* AgFe2Mo3O12 (silver iron molybdenum oxide) in P-1, No. 2: r2SCAN+U Bader volume averaged over Ag sites 20.4 Å³, Bader volume averaged over Fe sites 8.4 Å³, Bader volume averaged over Mo sites 10.9 Å³, Bader volume averaged over O sites 15.6 Å³
* CsNiO2 (cesium nickel oxide) in C2/m, No. 12: r2SCAN+U electron DOS effective mass 6.0 m0, conduction-band effective DOS at 300 K 3.7e+20 cm⁻³, CB1–CB2 separation within the CBM spin channel 0.01 eV, energy separation to the opposite-spin conduction band minimum 0.36 eV, hole mass 3.9 m0, mh* (DOS) 6.5 m0
* Sc4Ir2Ag in R-3m: r2SCAN interband ε2 at 0.5 eV 31, interband ε2 at 0.75 eV 27, interband ε2 at 1 eV 16, interband ε2 at 1.25 eV 21, interband ε2 at 1.5 eV 20, interband ε2 at 2 eV 16
* Y6GeS5 in C2/m: r2SCAN DOS(EF) 0.35 per eV per atom
* Al4GeS4 in Pa-3: r2SCAN average QTAIM charge of Al 2.16 e, average QTAIM charge of Ge -2.22 e, average QTAIM charge of S -1.61 e
* Cs3AcV2O8 in P-3m1: HSE06 computed E_gap 5.14 eV
* NiRh2Ir8 intermetallic in C2/m, No. 12: r2SCAN Ni-site μ_spin magnitude (incl. SOC) 0.10 μB
* Mg2Ir3Sb (magnesium iridium antimonide) in P-3m1, No. 164: r2SCAN (remark: metallic, and in good metals electrons carry most of the heat) PBEsol Wiedemann-Franz electronic thermal conductivity κel at 300 K 32 W/mK, B/G 2.62, longitudinal wave velocity 4.55 km/s, shear wave velocity 2.29 km/s, average sound velocity 2.57 km/s, Debye temperature (ΘD) 307 K, amorphous limit of the lattice thermal conductivity 0.82 W/mK